First-principles data

With HSE06, we obtain for ordered Hf<sub>1.5</sub>Ti<sub>1.5</sub>Ir (space group R32) an E<sub>form</sub> of -0.51 eV/atom.